Simulation summary

HgTlInSnBr4 (Cm, No. 8); PET-MAD-S 1.6 (machine-learned potential); bulk modulus B0 16 GPa
Ir2GaAl (P4/mmm, No. 123); SG4; bulk modulus B0 251 GPa
LaIrSiO (P4/nmm, No. 129); MACE-MPA-0 (machine-learned potential); bulk modulus B0 150 GPa
Ta5Nb (Cmmm, No. 65); PET-OMat-S (machine-learned potential); bulk modulus B0 184 GPa
CuZn2WAs4 (I-42m); DFT-PBEsol; bulk modulus B0 72 GPa
Cu2Rh3Al5 (P4/mmm, No. 123); MACE-MPA-0 (machine-learned potential); bulk modulus B0 162 GPa
Ni2NbPO7 (Cm, No. 8); MACE-MPA-0 (machine-learned potential) (remark: not the ground state); bulk modulus B0 120 GPa
CrMnAl (I4mm, No. 107); HISS; bulk modulus B0 210 GPa